First-principles data

monoclinic HfO2 in P21/c, N on O's site next to N on O's site, charge +2, spin 1, on the O site with 3 Hf at a mean 2.08 Å and the O site with 3 Hf at a mean 2.08 Å, about C1 symmetry, nucleus: Hf with 6 O at 2.06 to 2.22 Å and 1 N at 2.26 Å, 2.26 Å from the atom with the most spin by r2SCAN on HSE06 geometries (remark: the isotropic part lacks core polarization) → isotropic hyperfine coupling constant of ¹⁷⁷Hf 29.5 MHz, ¹⁷⁷Hf anisotropic hyperfine parameter b (A∥ = a + 2b) 3.48 MHz